Computed values

[r²SCAN-D4//PBE0-D3(BJ)] the gas-phase reaction NbCl4 → NbCl3 + Cl (remark: not checked against measurements): reaction enthalpy at 298 K = 414.7 kJ/mol
[RPBE//PBE0-D3(BJ)] gas-phase reaction CH2F2 → CHF + HF (remark: not checked against measurements): reaction enthalpy at 298 K = 313.8 kJ/mol